Computed values

With r2SCAN, we obtain for Li4Al3Si3O12Cl in P-43n a highest linear electro-optical (Pockels) coefficient of 0.14 pm/V, a maximum electro-optic figure of merit n³r of 0.51 pm/V and a largest electro-optic n³r normalised to the permittivity along the field of 0.10 pm/V.
With r2SCAN shifted to the HSE06 gap, we obtain for tetragonal BaHg2F8 in No. 97 a direct-transition absorption onset at α = 10 × 10⁴ cm⁻¹ of 3.67 eV.
With r2SCAN+rVV10 shifted to the HSE06 gap, we obtain for tetragonal Cs2PdI2Br4 in No. 139 a direct optical absorption coefficient α at λ = 589 nm of 34 per μm.
With r2SCAN with HSE06 band edges, we obtain for Nb incorporated on the Hf sublattice in triclinic Y4Hf3O12 in No. 2 (site 2i at 0.49 0.99 0.75, in the growth that favours it most) a midgap formation energy of -0.54 eV.
Calculations on In2AlAsSe3 in Cm with r2SCAN+rVV10 yield a root-mean-square displacement of In along one axis at 0 K of 0.043 Å, a root-mean-square displacement of Al along one axis at 0 K of 0.053 Å, a root-mean-square displacement of As along one axis at 0 K of 0.043 Å and a root-mean-square displacement of Se along one axis at 0 K of 0.047 Å.
Calculations on hexagonal HfFe4B in No. 191 with r2SCAN with spin–orbit coupling yield an orbital moment μ_L of B for spins parallel to the c axis of 0.000 μ_B and a B orbital moment for magnetization along the a axis of -0.002 μ_B.
Calculations on Sr2AmOsO6 in P21/c with r2SCAN yield an electric field gradient V_zz at Os of -5.74 ×10²¹ V/m² and an EFG asymmetry parameter η at the Os site of 0.71.
With r2SCAN, we obtain for huntite (CaMg3(CO3)4) (at 300 K) a lattice thermal conductivity of 4.4 W/(m·K), a κ_L (isotopically pure) of 4.4 W/(m·K), a κ_lat (grain size 100 nm) of 3.7 W/(m·K), a lattice thermal diffusivity α_L of 1.8 mm²/s and a heat-capacity-weighted anharmonic linewidth-to-frequency ratio in percent of 1.8.
With PBE0, we obtain for the complex formed by N incorporated on the O sublattice and F incorporated on the O sublattice in rhombohedral perovskite lanthanum aluminum oxide (remark: the host may rearrange around F_O–N_O(+3); the host may rearrange around F_O–N_O(+2)) a triple donor level (+3/+2) above E_v of 1.52 eV.
Calculations on hexagonal VIrSi in No. 187 with r2SCAN yield an electric field gradient V_zz at Ir of 13.3 ×10²¹ V/m² and an EFG asymmetry parameter η at the Ir site of 0.00.
With r2SCAN with spin–orbit coupling, we obtain for SrMnBi2 in I4/mmm an anisotropy constant K of 1.21 MJ/m³ and a magnetocrystalline anisotropy energy of 0.91 meV per magnetic atom.
Calculations on triclinic CrNb3Se6 in No. 1 with r2SCAN with spin–orbit coupling yield a Cr orbital moment for magnetization along [0.25 1 −0.13] of 0.015 μ_B and a Cr orbital moment for magnetization along [1 0.25 0.09] of 0.010 μ_B.
Calculations on H at an interstitial site in double perovskite barium yttrium tantalate in No. 225 (in the growth that favours it most) with r2SCAN with HSE06 band edges (remark: The perfect crystal gains by a distortion that a defect or a carrier set off in another calculation, so it is probably unstable at 0 K, and these numbers are for the undistorted form) yield a defect formation energy ΔH_D,q (q = +1, E_F = E_V) of -1.66 eV.
With r2SCAN, we obtain for orthorhombic Y2P4O13 in No. 20 (at 300 K) a heat-capacity-weighted anharmonic linewidth-to-frequency ratio in percent of 3.1.
With HSE06 with spin–orbit coupling, we obtain for electrons in triclinic Bi2B8O15 (bismuth octaborate) in No. 2 (remark: The electrons are so heavy that they may hop rather than move in bands, which the calculation assumes) a maximum PF/τ at room temperature of 1.8 ×10¹⁰ W/(m K² s), a maximum PF/τ at 600 K of 2.8 ×10¹⁰ W/(m K² s) and a maximum PF/τ at 900 K of 3.5 ×10¹⁰ W/(m K² s).
With r2SCAN, we obtain for the 197Au Mössbauer spectrum of Y3AuSn3 in C2/m an Au Mössbauer ΔE_Q of 0.80 mm/s, an electric field gradient V_zz at Au of 7.34 ×10²¹ V/m² and an EFG asymmetry parameter η at the Au site of 0.41.
With r2SCAN with spin–orbit coupling, we obtain for triclinic Gd2Cu(SO4)2(TeO3)2 in No. 2 a Gd orbital moment for magnetization along [0.18 1 −0.48] of 0.016 μ_B, a Cu orbital moment for magnetization along [0.18 1 −0.48] of 0.059 μ_B, a Gd orbital moment for magnetization along [1 −0.06 −0.58] of 0.015 μ_B and a Cu orbital moment for magnetization along [1 −0.06 −0.58] of 0.058 μ_B.
Calculations on tetragonal BaAu2ZnIn in No. 119 with r2SCAN yield an electric field gradient V_zz at Au of 13.6 ×10²¹ V/m² and an EFG asymmetry parameter η at the Au site of 0.72.
Calculations on tetragonal Sc5Co4In in No. 123 with r2SCAN with spin–orbit coupling yield an orbital moment μ_L of In for spins parallel to the c axis of -0.003 μ_B and an In orbital moment for magnetization along the a axis of -0.002 μ_B.
Calculations on BiF3(101) grown on Ge4As2Te7(0001) with r2SCAN+rVV10 with HSE06 band edges (remark: this method missed its lab check) yield an electron barrier from Ge4As2Te7 into BiF3 of 0.68 eV.
Calculations on CrMnRhSi in F-43m with r2SCAN yield an elastic constant C11 of 232 GPa.
Calculations on rhombohedral Na2HgMnBr6 in No. 146 with r2SCAN+U+rVV10 yield an electric field gradient V_zz at Hg of 3.05 ×10²¹ V/m², an EFG asymmetry parameter η at the Hg site of 0.02, a modulus of the mercury nuclear quadrupole coupling e²Qq/h of 28.5 MHz and a maximum mercury nuclear quadrupole resonance (NQR) frequency of 14.3 MHz.
With r2SCAN, we obtain for tetragonal BaAuIn2Sn in No. 107 a modulus of the gold nuclear quadrupole coupling e²Qq/h of 83.8 MHz and a maximum gold nuclear quadrupole resonance (NQR) frequency of 41.9 MHz.
Calculations on Nb on Zr's site in La2Zr2O7 in C2/m with r2SCAN with HSE06 band edges yield a classical activation barrier to radiationless hole capture at a centre of charge 0 of 2.73 eV.
Calculations on Al incorporated on the Zr sublattice in rhombohedral SrZr4(AsO4)6 in No. 148 (site 6c at 0 0 0.15, in the growth that favours it most) with r2SCAN with HSE06 band edges (remark: further charges may be stable) yield a midgap formation energy of 0.65 eV.
With r2SCAN, we obtain for tetragonal CaFeP in No. 129 a magnetic ordering (Curie) temperature of 620 K, a spin-wave exchange stiffness D of 92 meV Å² and an exchange stiffness parameter of 2.1 pJ/m.
Calculations on BaSrMn2O5 in P4/mmm with r2SCAN yield a slowest spin-wave velocity v_sw of 14 km s⁻¹.
With r2SCAN with spin–orbit coupling, we obtain for rhombohedral LaV2Fe9 in No. 166 a La orbital moment for magnetization along the a axis of -0.011 μ_B.
With r2SCAN, we obtain for Ca2IrCu3Sn4 in P-4m2 a modulus of the iridium nuclear quadrupole coupling e²Qq/h of 124 MHz and a maximum iridium nuclear quadrupole resonance (NQR) frequency of 62.2 MHz.
Calculations on the InAsP (56.25% P)/InPSb (31.25% Sb) heterojunction, (001) orientation, at the in-plane lattice constant of GaSb with HSE06 with spin–orbit coupling yield an electron barrier from InAs0.4375P0.5625 into InP0.6875Sb0.3125 of 0.172 eV and a calculated band gap E_g of InP0.6875Sb0.3125 of 0.573 eV.
Calculations on rhombohedral Gd6IrO12 in No. 148 with r2SCAN yield an electric field gradient V_zz at Ir of 8.24 ×10²¹ V/m² and an EFG asymmetry parameter η at the Ir site of 0.00.
Calculations on CrNi5Pt2 in Pbam with r2SCAN yield a chromium 3d density of states at the Fermi energy per eV per chromium atom of 1.18, a nickel 3d density of states at the Fermi energy per eV per nickel atom of 1.17 and a platinum 5d density of states at the Fermi energy per eV per platinum atom of 0.50.